Simulation summary

NH-precovered Mo(110) (10.7 NH per nm²) with adsorbed MoF5, 1.12 nm² cell by r2SCAN+rVV10//rev-vdW-DF2 (remark: the same calculation in rev-vdW-DF2 missed its lab check on clean surfaces; the layer rearranges into a higher form than its reference, and a lower one may exist; an adsorbed state may be short-lived; it may split as it lands) -> adsorption energy (negative if bound) -2.94 eV, change in adsorption energy from the clean surface (positive if weaker) 1.58 eV
TaCp(CO)4 adsorbed on N-terminated ε-TaN(10-11) by r2SCAN+rVV10//rev-vdW-DF2 (remark: the same calculation in rev-vdW-DF2 missed its lab check) -> adsorption energy (negative if bound) -4.39 eV, formation energy (against Ta(s), CH4(g), H2O(g) and H2(g)) 10.43 eV